First-principles data

- aluminum diboride (space group No. 191): r2SCAN meta-GGA interband imaginary permittivity ε″ at 3 eV 2.2, interband imaginary permittivity ε″ at 5 eV 10